First-principles data

A substitutional K dopant in Si (elemental silicon) (q = 0, 1 unpaired e⁻, off-site K) was studied in DFT-r2SCAN, where its length of each of the 2 shortest K–Si contacts, counting neighbors of K and of its unrelaxed position equals 2.91 Å and its distance r(K–Si) to the 3rd–4th nearest Si (counting atoms neighbouring K or its initial position) equals 3.08 Å.